According to RPBE, cubic ruthenium metal [Fm-3m, no. 225] (in tension along [221], other stresses relaxed) has a true tensile stress (at 1% tensile strain) of 4.84 GPa and a true tensile stress (at 2.5% tensile strain) of 11.4 GPa.